γ-GaSe by HSE06+D3(BJ) (remark: doubtful: it includes the strain energy of another functional's geometry) => total-energy difference E − E_P63/mmc -0.21 meV/atom
WRu3 [Pmm2, orthorhombic] by WC (remark: doubtful: it includes the strain energy of another functional's geometry) => total-energy difference E − E_P63/mmc 38.19 meV/atom
Hf2N2S [P-3m1, trigonal] by PBEsol => total-energy difference E − E_P63/mmc 17.69 meV/atom
MgCN2 [Pnma, orthorhombic] by PET-OMat-S (machine-learned potential) => total-energy difference E − E_P63/mmc 35.00 meV/atom
LaAl3 [R-3m] by HSE06 (remark: doubtful: it includes the strain energy of another functional's geometry) => total-energy difference E − E_P63/mmc 80.45 meV/atom
RhAl3 [Cmcm, orthorhombic] by LDA (remark: doubtful: it includes the strain energy of another functional's geometry) => total-energy difference E − E_P63/mmc -6.93 meV/atom
SnCu [P6/mmm, hexagonal] by WC (remark: doubtful: it includes the strain energy of another functional's geometry) => total-energy difference E − E_P63/mmc 105.9 meV/atom
AuSn [Pm-3m, cubic] by HSE06 (remark: doubtful: it includes the strain energy of another functional's geometry) => total-energy difference E − E_P63/mmc 179.3 meV/atom
AgAlO2 [I-42d, tetragonal] by HSE06 (remark: doubtful: it includes the strain energy of another functional's geometry) => total-energy difference E − E_P63/mmc 40.74 meV/atom
BN [P-6m2, hexagonal] by HSE06 (remark: doubtful: it includes the strain energy of another functional's geometry) => total-energy difference E − E_P63/mmc 0.72 meV/atom
BaO [F-43m, cubic] by LAK (remark: doubtful: it includes the strain energy of another functional's geometry) => total-energy difference E − E_P63/mmc 54.16 meV/atom
Ti2GaN [R3m] by HSE06 (remark: doubtful: it includes the strain energy of another functional's geometry) => total-energy difference E − E_P63/mmc 28.82 meV/atom
NaBeAs [P-6m2, hexagonal] by WC (remark: doubtful: it includes the strain energy of another functional's geometry) => total-energy difference E − E_P63/mmc 20.93 meV/atom
Sc2TeSe [P-6m2] by HSE06 (remark: doubtful: it includes the strain energy of another functional's geometry) => total-energy difference E − E_P63/mmc 67.87 meV/atom
MgHf2C [R3m] by WC (remark: doubtful: it includes the strain energy of another functional's geometry) => total-energy difference E − E_P63/mmc 4.94 meV/atom
SrPtAs [P-6m2, hexagonal] by PET-MAD-S 1.6 (machine-learned potential) => total-energy difference E − E_P63/mmc -4.63 meV/atom